DFT results

1. Ge3Pb2Se5 (R-3m): PET-MAD-S 1.6 (machine-learned potential) lowest optical phonon at the zone centre (negative if imaginary) -79.65 cm⁻¹